DFT results

* monoclinic HfO2 in P21/c, (010) surface, 10.3 Å film: HSE06@PBE calculated VBM–CBM gap 3.29 eV; vs experiment: bulk HfO2 (monoclinic, P21/c): band gap 5.8 eV